compound  space group  case  functional  remark  result
IrPt₃Si₄  Pm, No. 6  Ga incorporated on the Si sublattice (Ga_{Si}) (site 1 of 4), 25% Ga doping  RPBE  -  D(E) averaged from about 0.4 eV below to about 0.4 eV above EF 0.189 states/eV per atom
MnNiCl₂Br₂  C2/m, No. 12  two-dimensional crystal, 2-layer slab  DFT (LDA)  doubtful: the gap is so narrow that the bands may be crossed or inverted  theoretical E_gap 0.04 eV